| crystal | symmetry | method | remark | formation energy from the elements [eV atom⁻¹] |
|---|---|---|---|---|
| Ir2Sr | Fd-3m | PBE | doubtful: it includes the strain energy of another functional's geometry | -0.2 |
| AlIn2O6Sc | P-6m2 | LDA | - | -2.7 |
| Fe2MnNi2Pt3 | Cmmm | LDA | doubtful: it includes the strain energy of another functional's geometry | -0.1 |
| Ag3O3P | R3c | MACE-MPA-0 (machine-learned potential) | - | -0.9 |
| Al2BiLuO6 | P4/mmm | SevenNet-0 (machine-learned potential) | - | -2.6 |
| Fe2MnNi12Pt | R-3m | optB88-vdW | doubtful: it includes the strain energy of another functional's geometry | -0.1 |
| AsBi2ClSc2 | P3m1 | r2SCAN+rVV10 | - | -0.7 |
| As2Cd3I2Mn | P3m1 | PBEsol | - | -0.1 |
| NbO4Ru | Cmmm | PBE | - | -1.8 |
| Ga6GdNa | P4/mmm | PBE | - | -0.2 |
| Mo2S3Te5W2 | Pm | r2SCAN+D3(BJ) | - | -0.5 |
| Na3GaF6 | Fm-3m | SevenNet-0 (machine-learned potential) | - | -2.7 |
| O9Pb2SnTi3 | P4/mmm | r2SCAN | doubtful: it includes the strain energy of another functional's geometry | -2.5 |
| O3SnZn | C2/m | PBE+D3(BJ) | doubtful: it includes the strain energy of another functional's geometry | -1.5 |
| BiN4O4Ta3 | Cm | rSCAN | doubtful: it includes the strain energy of another functional's geometry | -1.5 |
| In8SSe6W | P3m1 | r2SCAN | doubtful: it includes the strain energy of another functional's geometry | -0.3 |